Calculated properties

| formula | symmetry | theory | piezoelectric voltage coefficient g33 along the direction of its maximum [mV m/N] |
|---|---|---|---|
| MgNiP₂O₇ | Cc, No. 9 | r2SCAN+U, with HSE06's ε∞ | 169.7 |